| Crystal | Case | Method | Remark | Result |
|---|---|---|---|---|
| SiO2 film on Si3N4 | Si atom (bonded to 3 O at 1.60 to 1.62 Å and 1 N at 1.69 Å; 4.2 Å from the defect's centre; 0.4 Å into the amorphous SiO2 from the interface) at interstitial O (charge 0; 0.5 Å into the amorphous Si3N4 from the interface) in a stack | HSE06 ΔSCF | atoms' shifts narrowly missed their lab check; one small model of the interface; the frozen core made Si's shifts 12% too large in test molecules; includes this model's interface dipole | core-level shift (CLS) of Si 2p from its mean binding energy inside the pristine (defect-free) amorphous Si3N4 0.65 eV |
| 4H-SiC slab with SiO2-covered polar surfaces | Si atom (bonded to 3 O at 1.60 to 1.65 Å and 1 Cl at 2.01 Å; bonded to the added Cl; 4.6 Å into the amorphous SiO2 from the interface at the Si face (0001) of 4H-SiC) at a Si dangling bond (backed by three O) with added Cl (charge 0; 5.0 Å into the amorphous SiO2 from the interface at the Si face (0001) of 4H-SiC) in a stack | PBEsol ΔSCF on HSE06 geometries | atoms' shifts narrowly missed their lab check; one small model of the interface; the frozen core made Si's shifts 12% too large in test molecules; includes this model's interface dipole | shift in the silicon 2p core-electron binding energy from its mean inside the pristine 4H-SiC 2.34 eV; initial-state Si 2p CLS vs. the mean line of the defect-free 4H-SiC interior 0.97 eV; screening term in ΔE_B(Si 2p), with the mean line inside the defect-free 4H-SiC taken as zero 1.37 eV |
| 4H-CSi | Sc_Si-B_C complex, 4H polytype, charge 0, on the C site with 4 Si at 1.88 to 1.90 Å and the Si site with 4 C at 1.88 to 1.89 Å, atom: Si with 3 C at 1.86 to 1.91 Å and 1 B at 1.91 Å, 1.9 Å from the defect | HSE06 ΔSCF on r2SCAN geometries | such values missed their lab check; the frozen core may make Si's shifts 10 to 20% too large | Si 2p XPS chemical shift vs. the equivalent site in the defect-free crystal -0.24 eV; Si 2p core-level binding energy shift relative to the average over Si sites in the perfect crystal -0.26 eV |
| amorphous SiO2 on amorphous InGaZnO4 (model 2) | Si atom (bonded to 3 O at 1.59 Å and 1 F at 1.64 Å; bonded to the added F; 1.7 Å into the amorphous SiO2 from the interface) at an O vacancy with added F (charge +1; 0.5 Å into the amorphous SiO2 from the interface) in a stack | r2SCAN ΔSCF on HSE06 geometries | atoms' shifts narrowly missed their lab check; one small model of the interface; includes a wider rearrangement of the stack; the frozen core made Si's shifts 12% too large in test molecules | core-level shift (CLS) of Si 2p from its mean binding energy inside the pristine (defect-free) amorphous SiO2 1.17 eV |
| HfO2/SiO2 (IL)/Si(001) | Si atom (bonded to 4 O at 1.60 to 1.63 Å; bonded to the added O; 1.7 Å into the amorphous SiO2 from the SiO2/HfO2 interface nearest the channel's upper face) at interstitial O (charge -2; 3.1 Å into the amorphous SiO2 from the SiO2/HfO2 interface nearest the channel's upper face) in a stack | r2SCAN ΔSCF on HSE06 geometries | atoms' shifts narrowly missed their lab check; one small model of the interface; includes a wider rearrangement of the stack; atoms move off their sites; the frozen core made Si's shifts 12% too large in test molecules; includes this model's interface dipole | ΔE_B(Si 2p) referenced to the mean E_B inside the Si without the defect 2.89 eV |